{"compound": "3C-carborundum", "system": "Be-on-Si substitution (BeSi), 3C polytype, charge 0, spin 1, about C2v symmetry, nucleus: Be with 2 C at 1.78 to 1.79 Å, part of the defect, 2.11 Å from the atom with the most spin", "method": "DD-PBE0 on HSE06 geometries", "isotropic part of the beryllium-9 hyperfine coupling tensor [MHz]": 3.59, "⁹Be anisotropic hyperfine parameter b (A∥ = a + 2b) [MHz]": 0.77, "beryllium-9 nuclear quadrupole coupling constant (NQCC) [MHz]": -1.55, "spin density integrated over the atom's Voronoi cell [electrons]": 0.128}
{"compound": "wurtzite AlN", "space_group": "P63mc", "system": "Be on Al's site next to Ti on Al's site, charge -1, spin 1/2, about Cs symmetry, nucleus: Be with 4 N at 1.81 to 1.88 Å, part of the defect, 2.86 Å from the atom with the most spin", "method": "r2SCAN on HSE06 geometries", "isotropic part of the beryllium-9 hyperfine coupling tensor [MHz]": 0.27, "⁹Be anisotropic hyperfine parameter b (A∥ = a + 2b) [MHz]": -0.42, "beryllium-9 nuclear quadrupole coupling constant (NQCC) [MHz]": -0.26, "spin density integrated over the atom's Voronoi cell [electrons]": 0.002}